Calculated properties

According to HSE06 ΔSCF on r2SCAN+rVV10 geometries, a surface Hf atom (bonded to 6 O; 0.8 Å below the adsorbate-free surface's top heavy atom) beside intact adsorbed acetic acid on pristine monoclinic HfO2(001) (coverage 0.95 per nm²) (remark: its lab check passed, but had no case like this; the surface is metastable, as it has a lower form; at best metastable, as a reacted form is lower; a bond of the surface opens; less sure for a transition metal in a compound) has a Hf 4f7/2 relative binding energy (substrate line set to zero) of 0.18 eV.